Calculated properties

Within rev-vdW-DF2, RuCl₂(CO)₃* on mixed Ru/Si-terminated RuSi(110) (CsCl structure) is found to have a d_min(Ru–Si), adsorbate Ru to surface Si of 2.44 Å, a shortest ruthenium-ruthenium bond from adsorbate to surface of 2.92 Å, a d_min(C–Ru), adsorbate C to surface Ru of 2.18 Å, a d_min(Cl–Ru), adsorbate Cl to surface Ru of 2.53 Å, a longest Ru-C bond length in the adsorbate of 1.99 Å and a longest C-O bond length in the adsorbate of 1.18 Å.